DFT results

crystal	space group	system	method	remark	result
CuAu-ordered GaAlAs2	P-4m2	Sn on Ga's site, an ordered alloy, in the growth that favours it most, with chemical potentials relative to the elements of -0.14 eV for Sn and -0.9 eV for Ga	r²SCAN with HSE06 band edges	not checked against measurements	E_f(q = +1, E_F = E_VBM) -0.65 eV; E_f(q = -1, E_F = E_VBM) 3.13 eV; defect formation energy with E_F halfway between the VBM and CBM 0.28 eV
amorphous InGaZnO_x (In/Ga/Zn molar ratio 4/2/3)	-	O atom (of a hydroxyl; neighbours Zn at 1.94 Å (which has 5 O), In at 2.11 Å (5 O); H at 1.017 Å; 1.02 Å from the defect) at interstitial H (charge +1; as a hydroxyl; nearest metals Zn at 2.3 Å, In at 2.4 Å, Ga at 2.5 Å, Zn at 2.7 Å and In at 3.0 Å)	LAK with a full core hole on r²SCAN geometries	such values missed their lab check; a learned potential made the glass; includes a lasting rearrangement of the glass	O K-edge XANES onset shift (same atom, with defect minus without) 1.04 eV; O K-edge XAS spectral centroid relative to that of the same atom in the absence of the defect 1.03 eV
polar orthorhombic Hf0.5Zr0.5O2 (space group 29) with cation-site In at 18.8% and compensating O vacancies on 4.69% of the O sublattice	-	fully relaxed at zero stress, one Hf13Zr13In6O61 special quasirandom structure, uniform switching path that exchanges the polar and spacer layers	r²SCAN+rVV10	not checked against measurements; the polar phase is strongly distorted; a more distorted form of the stress-free polar phase is lower	polarisation switching barrier 40.6 meV per formula unit; energy of the switched state relative to the initial state, with the dopant sites unchanged 39.8 meV per formula unit; ferroelectric polarization P_s along c, half of the total reversal 2P_s 38.3 μC cm⁻²
clean (0001) facet of Ru	-	reaction [C2H2N3]H* + Hf(NMe2)4 → [C2H2N3]Hf(NMe2)3* + HNMe2 (Hf(NMe2)4 = tetrakis(dimethylamido)hafnium) at a full inhibitor layer of 1,2,4-triazole (bound by triazole → C2H3N3*; 3.8 per nm²), 1.57 nm² of surface per supercell	r²SCAN+rVV10	-	q_Bader of the reacting H atom at the transition state 0.48 e; q_Bader of the reacting Hf atom at the transition state 2.48 e